Calculated properties

crystal	symmetry	system	theory	remark	result
Li7Cu	C2/m	-	DFT-HSE06	doubtful: it includes the strain energy of another functional's geometry	E_form 0.01 eV/atom
CBr4N2S3	Pna2_1	under an applied pressure of 3 GPa	optB88-vdW	-	lowest zone-centre optic mode frequency (negative when imaginary) 39.11 cm⁻¹
InAl3SbAs3	P3m1	-	DFT-HSE06	-	lattice constant a 4.164 Å; lattice constant c 13.71 Å; density 4.373 g/cm³; nearest-neighbor distance averaged over all atoms 2.500 Å; shortest In–neighbor distance in the first coordination shell 2.595 Å; maximum first-shell In–neighbour separation r_max 2.812 Å
C6H5ClN2O2	Pc	under an applied pressure of 0.5 GPa	r2SCAN+D3(BJ)	-	computed lowest direct bandgap 1.777 eV